DFT results

Zr2Hf4TaMoGe4 in I4mm by PET-OMAD-S (machine-learned potential) => K_0 132 GPa
In2AlSe4 in I-4, -1.5% biaxial strain in the (001) plane by r2SCAN meta-GGA => calculated E_g 0.00 eV
LiSeO4 in P-1 by GGA-PBEsol => cell volume per atom 12.5 Å^3/atom
SiCoGe in Pnma, +2% uniaxial strain along [010] by PBEsol+DMFT => calculated E_g 0.00 eV
Sr3Mg3In2Ga in P-62m by PET-OMAD-S (machine-learned potential) => cell volume per atom 28.7 Å^3/atom
WAs in P4/nmm, on the lattice of WSi by r2SCAN meta-GGA (remark: doubtful: differences from other cells or methods may come from unequal k-meshes, smearings or other settings) => elastic tensor component C44 138.4 GPa
BaSr2MgTe4 in P-1 by HSE06 hybrid DFT => total energy with respect to the P2/m configuration with 46% unlike-atom pairs -19.50 meV atom⁻¹
W by MS-B86bl => average DOS within approximately ±0.2 eV of the Fermi level 0.457 states/eV per atom, ⟨v_F⟩ 8.371 10⁵ m/s
Ta2WMo6 in C2/m by MACE-MPA-0 (machine-learned potential) (remark: without LO-TO splitting) => highest optical phonon frequency at Γ 246 1/cm
NaAuSe2 in C2/m by MACE-MPA-0 (machine-learned potential) => ΔH_f -0.53 eV per atom
Ni2Cu4Al in R3m, -2.4% biaxial strain in the (0001) plane by EAM (force field) => cell volume per atom 11.7 Å^3/atom
ZrPb2 in Fddd by rMS-RPBEl => average DOS within approximately ±0.4 eV of the Fermi level 0.626 states/eV per atom
TaNO in C2/m, +1.6% biaxial strain in the (100) plane by GGA-PBEsol => ΔE vs. the undeformed cell 7.369 meV atom⁻¹, mean biaxial stress (tension positive) 5.643 GPa
Ge2Bi2S5 in P-3m1, P-3m1 order with 29% unlike pairs by HSE06 hybrid DFT => calculated E_g 0.99 eV
C10H6Al2F4N4 in C2/m by PBEsol+D3(BJ) => calculated E_g 3.78 eV
WRu in Pm-3m by mBEEF => average DOS within approximately ±0.2 eV of the Fermi level 1.237 states/eV per atom, ⟨v_F⟩ 4.735 10⁵ m/s, spin polarization near E_F 25.86 %, maximum local spin moment 0.653 Bohr magnetons
CoPS in Pmn21 by r2SCAN meta-GGA => calculated E_g 0.33 eV [experiment: CoPS (pyrite-type derivative, tetragonal): band gap 0.4 eV (298 K)]
alpha-CO by DFT-LDA => cell volume per atom 16.8 Å^3/atom
TiWInC in P63mc by DFT-LDA => average DOS within approximately ±0.2 eV of the Fermi level 0.390 states/eV per atom
ReB3 in R-3m by SevenNet-0 (machine-learned potential) (remark: doubtful: it relaxed to a cell whose proportions differ from the given one's by over 8%) => elastic tensor component C44 125.0 GPa, Poisson's ratio (Voigt–Reuss–Hill average) 0.397, longitudinal sound velocity v_l (polycrystalline) 7.954 km/s, aggregate shear-wave velocity V_S 3.285 km/s, Debye temperature from elastic wave velocities 516.8 K
anti-CdI2-type Ti2O in P-3m1, -1% uniaxial strain along [1-100] by MS0 => cell volume per atom 12.1 Å^3/atom
GeAs4STe6 in P-3m1, +1.5% biaxial strain in the (0001) plane, other dimensions held by r²SCAN+rVV10 => calculated lowest direct band-gap energy E_dir 0.460 eV
CsRhS2 in R3m by optB88-vdW => K_0 68 GPa
Hf6Co4Cu5Au in Amm2 by HSE06 hybrid DFT => average DOS within approximately ±0.4 eV of the Fermi level 0.396 states/eV per atom